According to RPBE//r2SCAN+rVV10, anatase TiO2(101) following replacement of oxygen by fluorine on the bare surface, 3.4 O/nm² removed and 2 F added per O (1.16 nm² cell) has a modification-induced vacuum level shift, measured against the potential deep inside the slab of 1.30 eV.
At the rev-vdW-DF2//r2SCAN+rVV10 level, a reconstructed, initially bare β-Ga2O3(010) surface with 5.1 HBr/nm² adsorbed (1.37 nm² cell) (remark: a rebuilt layer, which a real surface needn't reach) shows a modification-induced vacuum level shift, measured against the potential deep inside the slab of -0.52 eV.
According to HSE06//r2SCAN+rVV10, initially bare β-Si3N4(10-10), after adsorbing 6.8 HF per nm² (1.32 nm² cell) (remark: a rebuilt layer, which a real surface needn't reach) has a modification-induced vacuum level shift, measured against the potential deep inside the slab of -0.60 eV.
According to RPBE//r2SCAN+rVV10, a rearranged form of amorphous SiO2 with free OH, after adsorbing 4.1 HCl per nm² (1.45 nm² cell) (remark: a rebuilt layer, which a real surface needn't reach; one patch of a glass that a learned potential made) has a modification-induced vacuum level shift, measured against the potential deep inside the slab of 0.25 eV.
According to rev-vdW-DF2//r2SCAN+rVV10, Cl adsorbed on clean Si(100)-p(2×2) with tilted dimers, 5.1 atoms/nm² (1.18 nm² cell) (remark: r2SCAN+rVV10 missed its lab check on level shifts) has a modification-induced vacuum level shift, measured against the potential deep inside the slab of 0.59 eV.
According to r2SCAN+rVV10, a rearranged form of bare monoclinic HfO2(001), after adsorbing 2.8 HF per nm² (1.05 nm² cell) (remark: a rebuilt layer, which a real surface needn't reach) has a modification-induced vacuum level shift, measured against the potential deep inside the slab of -0.59 eV.
At the RPBE//r2SCAN+rVV10 level, O/diamond(100), coverage 23.7 O nm⁻², adsorbed on the clean 2×1 reconstruction with symmetric dimers (1.01 nm² cell) (remark: a rebuilt layer, which a real surface needn't reach; r2SCAN+rVV10 missed its lab check on level shifts; r2SCAN+rVV10's magnetism here may be an artefact) shows a modification-induced vacuum level shift, measured against the potential deep inside the slab of 3.13 eV.
At the RPBE//r2SCAN+rVV10 level, Cl/Si0.5Ge0.5(100)-(2×1) (one Cl per dimer atom) + 0.8 O(ads) per nm² (1.23 nm² cell) (remark: a rebuilt layer, which a real surface needn't reach; one random arrangement of the alloy; r2SCAN+rVV10 missed its lab check on level shifts) shows a modification-induced vacuum level shift, measured against the potential deep inside the slab of 0.00 eV.
At the r2SCAN+rVV10 level, initially clean monoclinic ZrO2(-111) with 5.3 O per nm² each replaced by 2 Cl (1.33 nm² cell) (remark: a rebuilt layer, which a real surface needn't reach) shows a modification-induced vacuum level shift, measured against the potential deep inside the slab of 2.31 eV.
According to rev-vdW-DF2//r2SCAN+rVV10, initially clean amorphous Al2O3 after adsorption of 7.2 HCl/nm² (1.11 nm² cell) (remark: a rebuilt layer, which a real surface needn't reach; one patch of a glass that a learned potential made) has a modification-induced vacuum level shift, measured against the potential deep inside the slab of 1.90 eV.
According to r2SCAN+rVV10, the surface obtained from bare amorphous InGaZnO4 by removing 6.0 O per nm² and filling the vacated sites with S (1.16 nm² cell) (remark: a rebuilt layer, which a real surface needn't reach; one patch of a glass that a learned potential made) has a modification-induced vacuum level shift, measured against the potential deep inside the slab of -0.06 eV.
At the RPBE//r2SCAN+rVV10 level, 1L-MoS2 after adsorption of 2.9 H/nm² (1.40 nm² cell) shows a modification-induced vacuum level shift, measured against the potential deep inside the slab of -0.12 eV.
At the HSE06//r2SCAN+rVV10 level, initially bare (10-10)-oriented AlN after a surface uptake of 3.2 × 10¹⁴ HF/cm² (0.93 nm² cell) shows a modification-induced vacuum level shift, measured against the potential deep inside the slab of 1.34 eV.
At the HSE06//r2SCAN+rVV10 level, fluorinated wurtzite-phase ZnO(0001) precovered with 5.6 F atoms/nm² in bridging positions, where 1.8 O atoms/nm² have each been exchanged for 2 more F atoms (1.08 nm² cell) (remark: a rebuilt layer, which a real surface needn't reach; the polar slab has an unscreened field) shows a modification-induced vacuum level shift, measured against the potential deep inside the slab of 0.40 eV.
At the r2SCAN+rVV10 level, initially bare α-MoO3(010), after adsorbing 1.5 HF per nm² (1.29 nm² cell) (remark: the slab may be too thin) shows a modification-induced vacuum level shift, measured against the potential deep inside the slab of 0.00 eV.
At the rev-vdW-DF2//r2SCAN+rVV10 level, GaN(10-10), initially unterminated, after 4.1 N/nm² were exchanged for 3 Cl each (0.99 nm² cell) (remark: a rebuilt layer, which a real surface needn't reach) shows a modification-induced vacuum level shift, measured against the potential deep inside the slab of 1.41 eV.